Simulation summary

Within PBEsol, the (110) surface of galena (PbS) in Fm-3m (12.5 Å film) is found to have a mean distance to the closest neighbouring atom of 2.745 Å, a film thickness (nucleus to nucleus) of 10.50 Å and a shortest nearest-neighbor distance of 2.728 Å.

Within r2SCAN, Zn3MgO4 in Pm-3m is found to have a mixing energy relative to ZnO and MgO in the Fm-3m structure of -2.711 meV per atom.

An isolated sheet of AgScP2S6 in P-31c (1-layer) was studied in PBE+D3(BJ), where its electron affinity (EA) equals 4.10 eV.

Within PBEsol, NiFe2Ru in P4/mmm is found to have a softest optical mode frequency at q = 0 (negative if unstable) of 173.1 cm⁻¹.

Within HSE06@PBE, the Te_Se^{0} defect (site 3 of 3) in MoWSe3Te in P3m1 (24 atoms per supercell) is found to have a calculated largest energy gap near the Fermi level of 1.008 eV and a calculated E_LUMO − E_HOMO of 1.008 eV.

Within PBEsol, the (100) face of Al3Ga2Sb5 in C2 (14.6 Å thick film) is found to have a mean distance to the closest neighbouring atom of 2.666 Å, a film thickness (nucleus to nucleus) of 13.35 Å and a shortest nearest-neighbor distance of 2.623 Å.

Within PET-OMAD-S (machine-learned potential), MoWN2 in Imm2 is found to have an enthalpy of formation of -0.42 eV per atom.

Within r2SCAN, the (100) face of α-PtTi (6.9 Å thick film) is found to have a work function φ of 4.13 eV.

CoRu in R-3m was studied in PBEsol, where its volume equals 11.9 A^3/atom.

Within PBEsol, the (11-20) surface of Si2CGe in P3m1 (6.8 Å film) is found to have a specific surface energy of 0.46 J/m2.

Within PBEsol, the Va_Fe^{0} defect in PdCo3Fe4 in Im-3m (32 atoms per supercell) is found to have a density of states within about 0.4 eV of the Fermi energy of 0.779 states/eV per atom, a spin polarization P close to the Fermi level of -58.88 %, a total magnetic moment per cell of 63.95 μB and a maximum spin magnetic moment on a single atom of 2.811 μB.

Within r2SCAN, the Au_Pt defect (next to 9 Pt and 3 Ru) in Pt3Ru5 in P-6m2 (8.33% Au-doped) is found to have a density of states within about 0.4 eV of the Fermi energy of 0.971 states/eV per atom.

The (11-20) face of CuLiClBr in P3m1 (9.7 Å thick film) was studied in PBEsol, where its electron affinity (EA) equals 3.09 eV.

The (010) face of SnSiGe in Cm (d_slab = 4.2 Å, hydrogen termination) was studied in r2SCAN (remark: doubtful: it includes the strain energy of another functional's geometry), where its surface energy γ relative to the bulk crystal and gas-phase H2 equals 0.281 J/m2.

The (111) face of fluorite-type NiSi2 (18.7 Å thick film) was studied in PBEsol, where its work function φ equals 4.58 eV. As measured, NiSi2 (Fm-3m) has a work function of 5.03 eV.

Within RPBE, the Va_C^{0} defect (site 2 of 6) in HfSiC2 in P3m1 (36 atoms per supercell) (remark: doubtful: the moment doesn't fit the electron count, so bands are partly filled on this k-mesh) is found to have a total magnetic moment per cell of 0.875 μB and a maximum spin magnetic moment on a single atom of 0.109 μB.

A neutral O vacancy (next to 1 Nb) in perovskite-type RbNbO3 in Amm2 (30-atom cell, from the pure elements) was studied in r2SCAN, where its ΔEf equals 5.43 eV.

An isolated sheet of In6Te3Se2S in Cm (2-layer stack) was studied in PBE+D3(BJ), where its cleavage energy equals 0.52 J/m2.

Within PET-OMAD-S (machine-learned potential), Zn4Li4As3P in P-43m is found to have a bulk modulus K of 61 GPa.

The (110) surface of BN in F-43m (11.5 Å film) was studied in PBEsol, where its specific surface energy equals 3.17 J/m2.

Within PBE, the (11-20) face of Al2CO in P-6m2 (6.9 Å thick film) (remark: doubtful: it includes the strain energy of another functional's geometry) is found to have a specific surface energy of 1.16 J/m2.

The Co_Al^{0} defect in Al2CoO4 in Fd-3m (28 atoms per supercell) was studied in r2SCAN, where its total magnetic moment per cell equals 2 μB and its maximum spin magnetic moment on a single atom equals 2.662 μB.

Within r2SCAN, the In_Pd defect (site 4 of 4) in Ga3Pd7 in C2/m (7.14% In-doped) is found to have a density of states within about 0.4 eV of the Fermi energy of 0.309 states/eV per atom.

The Va_Zr^{0} defect in a sheet of ZrHfO3Te (24 atoms per supercell) was studied in PBEsol (remark: doubtful), where its work function φ equals 5.31 eV.